rev-vdW-DF2 predicts that SnGe3S4Se2Te2 (space group Cm) (remark: doubtful: the cell and its end members may not have kept one structure) has a mixing energy relative to Ge2S2SeTe and Sn2S2SeTe in the Pm structure of 14.60 meV/atom.